At the HSE06 level, orthorhombic MgAl2Se4 [Ima2, #46] (C2 site ordering) shows a configurational energy (P-42m ordering taken as zero) of 32.08 meV per atom.